Simulation summary

Compound, Space group, System, Functional, Remark, Surface energy [J/m2]
Cu₂InGaSe₂Te₂(100) slab, C2, 5.9 Å thick, PET-OMAD-S (machine-learned potential), -, 0.47
SrNiF₄(010) slab, Cmc2₁, 14.3 Å thick, DFT-HSE06, not the ground state, 0.38
SrZn₂Ge₂(100) slab, P4/nmm, 8.7 Å thick, rev-vdW-DF2, doubtful: it includes the strain energy of another functional's geometry, 0.80
Ni₇In₃(010) slab, C2/m, 5.7 Å thick, BLYP, doubtful: it includes the strain energy of another functional's geometry, 1.01
LiCrSe2, R-3m, "(11-20) surface, 14.6 Å film", DFT-r2SCAN, -, 0.87
Nb₃Ge₂(100) slab, P4/mbm, 3.4 Å thick, optB88-vdW, doubtful: it includes the strain energy of another functional's geometry, 2.19
Y₄ZnGa₃(100) slab, Imm2, 4.0 Å thick, DFT-r2SCAN, -, 1.26
TiNb₃C₃(11-20) slab, R3m, 7.7 Å thick, DFT-r2SCAN, -, 3.22
β-SbO₂(001) slab, -, 3.9 Å thick, DFT (LDA), doubtful: it includes the strain energy of another functional's geometry, 1.33
ScPt5Zn4, P4/mmm, "(110) surface, 4.1 Å film", r2SCAN+SOC, doubtful: it includes the strain energy of another functional's geometry, 1.62
Rb₂TiCl₄Br₂(100) slab, I4/mmm, 10.7 Å thick, r2SCAN+D3(BJ)-ATM, -, 0.18
RbBaBr₃(100) slab, Pmmn, 12.2 Å thick, DFT-r2SCAN, -, 0.24
CsNaPH, P3m1, "(11-20) surface, 15.2 Å film", r2SCAN+D3(BJ), -, 0.44
MgInBr3, Pnma, "(010) surface, 3.9 Å film", PET-OMAD-S (machine-learned potential), -, 0.12
RuCo₂Al(110) slab, Fm-3m, 6.1 Å thick, DFT-PBEsol, -, 2.38
LiBaGaP₂(100) slab, C2/m, 21.6 Å thick, r2SCAN+D3(BJ)-ATM, doubtful: it includes the strain energy of another functional's geometry, 1.09
Mg₃La₄Sc(110) slab, P4/mmm, 8.2 Å thick, DFT-HSE06, doubtful: it includes the strain energy of another functional's geometry, 0.87
low-temperature orthorhombic NaCN(001) slab, Pmmn, 19.4 Å thick, DFT-r2SCAN, -, 0.49
VCrFeSi(110) slab, F-43m, 4.0 Å thick, DFT-r2SCAN, doubtful, 2.07
Mg₂GaGe(010) slab, P2₁/m, 7.9 Å thick, DFT-r2SCAN, -, 0.86
CoCrP2, P21/m, "(001) surface, 11.6 Å film", DFT-HSE06, doubtful: it includes the strain energy of another functional's geometry, 2.21
MgAs₂O₆(11-20) slab, P-31m, 9.6 Å thick, r2SCAN+D3(BJ), doubtful: it includes the strain energy of another functional's geometry, 1.65
Sc₂InSe(11-20) slab, R-3m, 7.3 Å thick, mBEEF, doubtful: it includes the strain energy of another functional's geometry, 0.96
MnRh₂Al₃(110) slab, P4/mmm, 8.3 Å thick, BLYP, doubtful: it includes the strain energy of another functional's geometry, 1.21